Computed values

PET-OMAD-S (machine-learned potential) gives CdMgO<sub>6</sub>Zn<sub>4</sub> (space group P3m1, trigonal) (remark: without LO-TO splitting) a highest zone-center phonon frequency of 601 cm-1.
PET-OMat-S (machine-learned potential) gives epsilon1-Cu3Ge (space group Pmmn) (+1.5% biaxial strain in the (001) plane, other dimensions held) (remark: without LO-TO splitting) a highest zone-center phonon frequency of 213 cm-1.
rev-vdW-DF2 predicts that ordered InAs<sub>0.75</sub>Sb<sub>0.25</sub> (space group R3m, rhombohedral) (remark: without LO-TO splitting) has a highest zone-center phonon frequency of 205 cm-1.
DFT (PBEsol) gives O<sub>6</sub>Ra<sub>2</sub>SbY (space group Immm, orthorhombic) (lattice fixed to that of Ra<sub>2</sub>YBiO<sub>6</sub>) (remark: without LO-TO splitting) a highest zone-center phonon frequency of 654 cm-1.
r2SCAN+rVV10 predicts that ZrV2S4Se2 (space group P-3m1) (remark: without LO-TO splitting) has a highest zone-center phonon frequency of 382 cm-1.
HSE06+D3(BJ) gives PtS<sub>4</sub>Se<sub>2</sub>Ti<sub>2</sub> (space group P3m1, trigonal) (lattice fixed to that of Hf<sub>2</sub>PtS<sub>4</sub>Se<sub>2</sub>) (remark: without LO-TO splitting) a highest zone-center phonon frequency of 357 cm-1.
DFT (PBEsol) predicts that BeTe<sub>3</sub>Zn<sub>2</sub> (space group P3m1, trigonal) (remark: without LO-TO splitting) has a highest zone-center phonon frequency of 467 cm-1.
PET-MAD-S 1.6 (machine-learned potential) gives ordered KNa<sub>0.5</sub>Li<sub>0.5</sub>S (space group P-4m2, tetragonal) (remark: without LO-TO splitting) a highest zone-center phonon frequency of 309 cm-1.
DFT (r2SCAN) gives ordered In<sub>0.25</sub>Al<sub>0.75</sub>As<sub>0.5</sub>Sb<sub>0.5</sub> (space group R3m, rhombohedral) (+3% (0001) biaxial strain) (remark: without LO-TO splitting) a highest zone-center phonon frequency of 357 cm-1.
GFN1-xTB (tight binding) gives 2H-NbSe<sub>2</sub> (+3% (0001) biaxial strain) (remark: without LO-TO splitting) a highest zone-center phonon frequency of 245 cm-1.
hybrid DFT (HSE06) gives YOs (space group P63/mmc) (remark: without LO-TO splitting) a highest zone-center phonon frequency of 278 cm-1.
vdW-DF2 predicts that ordered Cd<sub>0.5</sub>Hg<sub>0.5</sub>Se (space group R3m, rhombohedral) (remark: without LO-TO splitting) has a highest zone-center phonon frequency of 163 cm-1.